HSE06 on r2SCAN geometries predicts that an In atom (neighbours O at 2.07, 2.09, 2.18 and 2.26 Å; H at 2.33 Å; nearest metal Zn at 2.84 Å; 1.97 Å from the defect) at an O vacancy holding one H (charge 0; as H on metal; the missing O was bonded to 2 In and 1 Zn; nearest metals In at 2.0 Å, In at 2.0 Å, Zn at 3.0 Å, Zn at 3.3 Å and In at 3.7 Å) in amorphous In-Zn oxide (In:Zn = 2:1) (remark: a learned potential made the glass; it may ionize in a larger cell; this form is never the stable one in HSE06) has a site-projected s spin magnetisation (PAW sphere) of 0.013 electrons, a p contribution to the atom's net spin in its projector augmented-wave (PAW) sphere of 0.012 electrons and a nd↑ − nd↓ in the atom's PAW sphere of 0.005 electrons.